Simulation summary

Formula & Symmetry & Case & Method & Remark & Result \\
\hline
GaAlBr$_4$ & I4$_1$/a, no. 88 & - & r2SCAN+D4 & - & total magnetic moment per atom 0.00 μB/atom \\
SrBO$_2$(ClO$_2$) & Cm, no. 8 & - & GW (G0W0 from r2SCAN) & - & computed band gap E$_g$ 6.34 eV \\
Pb3MgZnTe5 & R3m & - & r2SCAN meta-GGA & - & mean atomic volume 34.2 Å3/atom \\
rhombohedral double perovskite Sr$_2$CrOsO$_6$ & - & - & r2SCAN meta-GGA & - & mean atomic volume 11.9 Å3/atom \\
Aurivillius-phase barium bismuth niobate & - & - & r2SCAN meta-GGA & - & electron effective mass m* 0.47 m_0 \\
Na$_2$FeGaTe$_4$ & I$\bar{4}$2m, no. 121 & - & r2SCAN+rVV10 & - & total magnetic moment per atom 0.00 μB/atom \\
rutile iridium dioxide & - & element: Li & r2SCAN meta-GGA & - & computed E$_g$ after Li filling 0.00 eV \\
Ag$_9$Au$_7$S$_8$ & R$\bar{3}$m, no. 166 & - & r2SCAN meta-GGA & - & mass per unit volume 8.75 g/cc; energy relative to competing phases -13 meV per atom; cohesive energy per atom 3.20 eV per atom \\
TaO$_2$F (tantalum dioxyfluoride) & P4/mmm, no. 123 & - & HSE06 hybrid DFT & without LO-TO splitting & highest phonon wavenumber at q = 0 (without LO–TO splitting) 525 cm⁻¹ \\
Ca$_3$GaN$_3$ & Imm2, no. 44 & - & HSE06 hybrid DFT & - & computed lowest direct bandgap 2.00 eV \\
ScAlGe & P4/nmm, no. 129 & - & r2SCAN meta-GGA & - & total magnetic moment per atom 0.00 μB/atom \\
BaPt$_2$Cu$_2$ & I4/mmm, no. 139 & - & r2SCAN meta-GGA & - & E$_f$ -0.35 eV per atom \\